Calculations on a single N<sub>2</sub> molecule on a pristine free-standing InSe monolayer with transition-state theory on rev-vdW-DF2 on r2SCAN+rVV10 geometries (remark: not checked against measurements; bonds of the sheet break open; rough, by a factor of ten or more; no tunnelling) yield a log10 of the rate of crossing the barrier through the sheet in s⁻¹ (per opening, from the gas at 1 bar, 25 °C) of -50.0 and a log10 of the rate of crossing the barrier through the sheet in s⁻¹ (per opening, from the gas at 1 bar, 400 °C) of -19.0.